First-principles data

harmonic transition-state theory on RPBE//rev-vdW-DF2 gives the elementary step Ru(CH2CHCHCH2)* + * → Ru* + CH2CHCHCH2* on Ru(0001) a log10 k_fwd (s⁻¹) at 200 °C of 5.2, a log10 k_fwd (s⁻¹) at 300 °C of 6.5, a log10 k_fwd (s⁻¹) at 400 °C of 7.5 and a log10 of the backward rate constant in site⁻¹ s⁻¹ at 300 °C and unit coverages of 7.4.
harmonic transition-state theory on r²SCAN+rVV10//rev-vdW-DF2 gives the reaction MoO2(acac)2* → MoO2(acac)* + acac* on Mo(111) (acac: acetylacetonate) (remark: the same calculation in rev-vdW-DF2 missed its lab check on barriers; no saddle, as the path falls straight to the products) a log10 k_fwd (s⁻¹) at 200 °C of 11.0, a log10 k_fwd (s⁻¹) at 300 °C of 11.3, a log10 k_fwd (s⁻¹) at 400 °C of 11.6, a log10 of the backward rate constant in site⁻¹ s⁻¹ at 300 °C and unit coverages of -0.7 and a log₁₀ of the surface reaction probability per collision from the gas phase at 300 °C of 0.0.